According to HSE, the gallium–nitrogen complex (GaIn–NO) in bixbyite indium(III) oxide [#206] (charge +2, spin 1/2, on the In site with 6 O at a mean 2.19 Å, about C1 symmetry, nucleus: In with 6 O at 2.13 to 2.34 Å, 3.32 Å from the atom with the most spin) (remark: the isotropic part lacks core polarization) has an isotropic hyperfine coupling constant a_iso for ¹¹⁵In of 77.3 MHz and an anisotropic ¹¹⁵In hyperfine interaction constant b (A∥ = a + 2b) of 7.68 MHz.
At the DD-r²SCAN level, Zn on Zr's site in monoclinic ZrO2 [P21/c] (net spin 2 μB at charge +2 and 1 μB at charge +1) (remark: the same atoms are lower as another defect; one charge is never the lowest (negative U); such values missed their lab check) shows an effective vibrational energy ħΩ of the charge +2 state along the +2/+1 configuration coordinate of 28 meV, an E_rel (q = +1, from the q = +2 geometry) of 1.43 eV, an electron–phonon coupling strength (Huang–Rhys factor) in charge state +1, from the geometry of charge state +2 of 41, an effective vibrational energy ħΩ of the charge +1 state along the +2/+1 configuration coordinate of 30 meV and a spectral width of the emission at T = 0 K (e⁻ capture, initial q = +2) of 0.53 eV.
At the r²SCAN on HSE06 geometries level, a ruthenium dopant on a tin site (RuSn) in rutile stannic oxide (charge +1, spin 3/2, about D2h symmetry, nucleus: O with 3 Sn at 2.04 to 2.08 Å, 3.79 Å from the atom with the most spin, mean of 4 alike) (remark: in a test radical the isotropic part was over 25% off the all-electron value) shows a ¹⁷O A_iso of -3.02 MHz and an anisotropic ¹⁷O hyperfine coupling constant b (A∥ = a + 2b) of -0.68 MHz.
At the r²SCAN+rVV10 level, Ru_6/CH3–Si(111) (one CH3 on each top-layer Si atom) (no reaction with the surface) (remark: this method missed its lab check; may include a change of the surface itself; an atom lies within the surface; the lowest form lies wholly beneath the top layer; the flat form isn't level) shows an energy of the non-flat (heaped or upright) geometry referenced to the flat-lying geometry of 0.96 eV.